| formula | symmetry | case | method | remark | result |
|---|---|---|---|---|---|
| ScKTe2 | R-3m | in the RbScTe2 lattice | hybrid DFT (HSE06) | - | calculated smallest direct gap 2.229 eV |
| Al2FeSn4O | P-3m1 | - | SevenNet-l3i5 (machine-learned potential) | - | wavenumber of the lowest-lying optical phonon at the Brillouin zone centre (negative if imaginary) -312.4 cm^-1 |
| VTiRb4F10 | C2/m | - | vdW-DF-C09 | doubtful: it includes the strain energy of another functional's geometry | ΔEf -3.33 eV/atom |
| Co6Hf3B3Si2Ge | Fmm2 | (001) in-plane biaxial strain of -0.75% | LDA+SOC | - | density of states N(E) averaged over approximately EF ± 0.4 eV 0.505 states/eV per atom; strain energy Es 1.648 meV/atom; average of the two in-plane principal stresses (tension taken as positive) -3.227 GPa |
| Bi2RaO6 | P-31m | - | DFT-PBEsol | - | volume 18.0 Å^3/atom |
| URb2Br6 | Fm-3m | - | DFT (r2SCAN) | - | net spin moment 0.22 μB per atom |
| ordered Rb2Zr0.5Ti0.5Sb2 | I222 | - | mBEEF | - | volume 43.0 Å^3/atom |
| Zn4Co5Ta | P4/mmm | - | MACE-MPA-0 (machine-learned potential) | without LO-TO splitting | highest phonon wavenumber at q = 0 (without LO–TO splitting) 226 cm^-1 |
| TaIr3Al2 | P4/mmm | - | HSE12s+SOC | - | density of states N(E) averaged over approximately EF ± 0.2 eV 0.237 states/eV per atom |
| ordered AgIn0.5Ga0.5O2 | P312 | - | DFT (r2SCAN) | - | me* 0.32 m_e |
| GaAlSTeSe | P1 | -0.5% biaxial strain in the (100) plane | rSCAN | - | me* 0.32 m_e |
| ReMoNb2Se8 | P3m1 | (0001) in-plane biaxial strain of -1% | GFN1-xTB (tight binding) | doubtful: it relaxed to a cell whose proportions differ from the given one's by over 8% | volume 18.2 Å^3/atom |